{"compound": "ZrNI/W₀.₂₅Mo₀.₇₅S₂ heterobilayer", "method": "r²SCAN+rVV10 with HSE06 band edges", "electron barrier from the lower sheet into the upper [eV]": -0.153}
{"compound": "PdSe₂/MoSe₂ heterobilayer", "method": "r²SCAN+rVV10 with HSE06 band edges", "electron barrier from the lower sheet into the upper [eV]": 0.129}
{"compound": "GaTe/HgI₂ heterobilayer", "method": "r²SCAN+rVV10 with HSE06 band edges", "electron barrier from the lower sheet into the upper [eV]": 0.314}
{"compound": "PtS₂/MoS₂ heterobilayer", "method": "r²SCAN+rVV10 with HSE06 band edges", "electron barrier from the lower sheet into the upper [eV]": -0.099}
{"compound": "PtSSe/PbFI heterobilayer", "method": "r²SCAN+rVV10 with HSE06 band edges", "electron barrier from the lower sheet into the upper [eV]": 0.313}
{"compound": "ZrSeS on HfSe2", "method": "r²SCAN+rVV10 with HSE06 band edges", "electron barrier from the lower sheet into the upper [eV]": -0.113}
{"compound": "MoSe₂/MoSi₂N₄ heterobilayer", "method": "r²SCAN+rVV10 with HSE06 band edges", "electron barrier from the lower sheet into the upper [eV]": -0.206}
{"compound": "BiOI/W₀.₅Mo₀.₅Se₂ heterobilayer", "method": "r²SCAN+rVV10 with HSE06 band edges", "electron barrier from the lower sheet into the upper [eV]": -1.117}
{"compound": "PtSSe/ZrSeS heterobilayer", "method": "r²SCAN+rVV10 with HSE06 band edges", "electron barrier from the lower sheet into the upper [eV]": 0.928}
{"compound": "phosphorene/SiH heterobilayer", "method": "r²SCAN+rVV10 with HSE06 band edges", "electron barrier from the lower sheet into the upper [eV]": -1.215}
{"compound": "TeO₂/ZrNI heterobilayer", "method": "r²SCAN+rVV10 with HSE06 band edges", "electron barrier from the lower sheet into the upper [eV]": 1.238}
{"compound": "InSe/MoS₂ heterobilayer", "method": "r²SCAN+rVV10 with HSE06 band edges", "electron barrier from the lower sheet into the upper [eV]": 0.111}
{"compound": "WTeS on HgI2", "method": "r²SCAN+rVV10 with HSE06 band edges", "electron barrier from the lower sheet into the upper [eV]": -0.519}
{"compound": "HfNBr/GaS heterobilayer", "method": "r²SCAN+rVV10 with HSE06 band edges", "electron barrier from the lower sheet into the upper [eV]": -0.500}
{"compound": "SiH/SnSe₂ heterobilayer", "method": "r²SCAN+rVV10 with HSE06 band edges", "remark": "unreliable, as it has next to no gap", "electron barrier from the lower sheet into the upper [eV]": 2.342}
{"compound": "Mo0.75W0.25S2 on WS2", "method": "r²SCAN+rVV10 with HSE06 band edges", "electron barrier from the lower sheet into the upper [eV]": -0.270}
{"compound": "ZrSSe/PdSe₂ heterobilayer", "method": "r²SCAN+rVV10 with HSE06 band edges", "electron barrier from the lower sheet into the upper [eV]": -1.137}
{"compound": "WSeS/Sb₂Te₃ heterobilayer", "method": "r²SCAN+rVV10 with HSE06 band edges", "electron barrier from the lower sheet into the upper [eV]": 0.485}
{"compound": "HfSSe on Mo0.75W0.25Te2", "method": "r²SCAN+rVV10 with HSE06 band edges", "electron barrier from the lower sheet into the upper [eV]": -1.022}
{"compound": "Mo0.25W0.75S2 on WSe2", "method": "r²SCAN+rVV10 with HSE06 band edges", "electron barrier from the lower sheet into the upper [eV]": -0.401}
{"compound": "PtSSe/MoSTe heterobilayer", "method": "r²SCAN+rVV10 with HSE06 band edges", "electron barrier from the lower sheet into the upper [eV]": -0.567}
{"compound": "WTeS/MoS₂ heterobilayer", "method": "r²SCAN+rVV10 with HSE06 band edges", "electron barrier from the lower sheet into the upper [eV]": -0.218}
{"compound": "HfS₃/SnS heterobilayer", "method": "r²SCAN+rVV10 with HSE06 band edges", "electron barrier from the lower sheet into the upper [eV]": -1.560}
{"compound": "PbFI/WSe₂ heterobilayer", "method": "r²SCAN+rVV10 with HSE06 band edges", "electron barrier from the lower sheet into the upper [eV]": -0.666}
{"compound": "HfSSe/ZrS₂ heterobilayer", "method": "r²SCAN+rVV10 with HSE06 band edges", "electron barrier from the lower sheet into the upper [eV]": 0.203}
{"compound": "ZrSeS/W₀.₂₅Mo₀.₇₅S₂ heterobilayer", "method": "r²SCAN+rVV10 with HSE06 band edges", "electron barrier from the lower sheet into the upper [eV]": -0.749}
{"compound": "BiOBr/MgAl₂Se₄ heterobilayer", "method": "r²SCAN+rVV10 with HSE06 band edges", "electron barrier from the lower sheet into the upper [eV]": -1.602}
{"compound": "WTeSe/PbFI heterobilayer", "method": "r²SCAN+rVV10 with HSE06 band edges", "electron barrier from the lower sheet into the upper [eV]": 0.293}
{"compound": "SbI₃/MoSi₂N₄ heterobilayer", "method": "r²SCAN+rVV10 with HSE06 band edges", "electron barrier from the lower sheet into the upper [eV]": -0.452}
{"compound": "PtSeTe on PtSe2", "method": "r²SCAN+rVV10 with HSE06 band edges", "electron barrier from the lower sheet into the upper [eV]": 0.244}
{"compound": "MgPSe₃/BiOI heterobilayer", "method": "r²SCAN+rVV10 with HSE06 band edges", "electron barrier from the lower sheet into the upper [eV]": 1.221}
{"compound": "PtSeTe/WSeS heterobilayer", "method": "r²SCAN+rVV10 with HSE06 band edges", "electron barrier from the lower sheet into the upper [eV]": 0.215}